Calculated properties

DFT-LDA run on tetragonal Al2GaAs2Sb (space group I-4m2) (remark: doubtful) finished: electron effective mass = 0.08 m_e
PET-OMAD-S+D3(BJ) (machine-learned potential) run on InAl2N3 (space group P3m1) finished: volume = 12 Å³/atom